Simulation summary

1. Cu3VO4 (space group I-42m), compare: mixture: LDA volume in the local-density approximation 10.81 Å³ per atom, LDA formation energy -1.404 eV per atom
2. Cu1 Sb1 Sc1 (space group F-43m), compare: mixture: LDA volume in the local-density approximation 18.67 Å³ per atom, LDA formation energy -0.571 eV per atom